When an As dangling bond (backed by one As, one Ga and one In) with added Cl near the interface of Al2O3 on As-terminated In0.5Ga0.5As(001) (1.3 Å into the In0.5Ga0.5As from interface 2, the lower As-terminated (001) face of In0.5Ga0.5As against Al2O3) is calculated with HISS (remark: one site in one model; a metastable level in HSE06; a lower structure may be missing; the passivant also bonds to other atoms; a nearby site is lower; a lower state of another sort isn't counted; the carrier is trapped on other atoms nearby; the same calculation in HSE06 missed its lab check), the defect transition level (+1/0) above EV of In0.5Ga0.5As is 0.22 eV.